- Ta₈AlGaGe₂ (P422, tetragonal): HISS+SOC density of states within about 0.4 eV of the Fermi level 0.382 states/eV per atom
- Zn₄SSeTe₂ (I4̄2m, tetragonal): DFT-HSE06 highest zone-centre vibration of the computed cell 271.9 cm⁻¹
- Pd₂AuSn₂ (C2/m, monoclinic): DFT-PBEsol volume 19.4 Å³/atom
- BaSrMg2SeS3 (Pmm2): DFT-r2SCAN hole mass (harmonic mean over directions) 0.615 m_e, highest zone-centre vibration of the computed cell 349.3 cm⁻¹, energy of mixing from Ba2Mg2SeS3 and Sr2Mg2SeS3 in the Pmm2 structure 11.22 meV/atom
- CsNaMg₂Bi₂ (P4mm, tetragonal): DFT-HSE06 calculated smallest direct gap 0.771 eV
- In₃GaS₄Te₂ (P1, triclinic): DFT-PBEsol mean electron mass 0.18 m_e
- Sn₃Si₇ (I4̄m2, tetragonal), uniaxial strain ε = -3% along [110]: DFT-PBEsol volume 23.5 Å³/atom
- CuHg₂AlSe₄ (I4̄, tetragonal): SevenNet-l3i5 (machine-learned potential) lowest optical phonon at the zone centre (negative if imaginary) 32.04 cm⁻¹
- Li₃AgCl₄ (I4̄2m, tetragonal): DFT-PBEsol bulk modulus 27 GPa
- PbBiO₂F (P2₁/m, monoclinic): DFT-PBEsol bulk modulus 54 GPa
- InAlSe₃ (C2/m, monoclinic), at 1.5 gigapascals: mTASK calculated band gap 1.67 eV
- MgYPtGe₂ (I4̄m2, tetragonal): DFT-PBEsol (remark: without LO-TO splitting) top optical phonon 313 cm-1
- NaHg2GaS4 (I-42m): DFT-PBEsol elastic Debye temperature 189.9 K
- Al₂BN₂P (Imm2, orthorhombic), lattice fixed to that of Ga₂BN₂P: PBEsol0 calculated band gap 2.56 eV
- HgHBr (P1), on the lattice of HgHI: rVV10 mean distance to the nearest neighbour 2.100 Å, mean distance from the Br site to its 9 nearest neighbours 3.416 Å
- cubic perovskite BaMoO3 (Pm-3m), -1% uniaxial strain along [001]: DFT-PBEsol lowest optical phonon at the zone centre (negative if imaginary) 139.4 cm⁻¹
- Na₂In₄ICl₅ (C2/m, monoclinic): DFT-PBEsol volume 28.6 Å³/atom
- tin(IV) sulfide (SnS₂) (Fd3̄m, cubic): r2SCAN+D3(BJ) volume 23.1 Å³/atom
- Rb2ThBr2I4 (C2/m): DFT-PBEsol (remark: without LO-TO splitting) top optical phonon 190 cm-1
- Mg₂Si₂PAs₃ (C2, monoclinic): OFR2 mean electron mass 0.35 m_e
- SeIBr (P1, triclinic): GW (G0W0@r2SCAN) calculated band gap 2.04 eV
- Pt5Sn (P-62m): DFT-r2SCAN density of states within about 0.2 eV of the Fermi level 0.729 states/eV per atom
- Sb₃Ga₂N₄As (R3m, rhombohedral): SevenNet-l3i5 (machine-learned potential) (remark: without LO-TO splitting) top optical phonon 552 cm-1
- NiZrO₃ (R3̄, rhombohedral), +1% isotropic strain within the (101̄0) plane: DFT-PBEsol net moment 0.40 μB/atom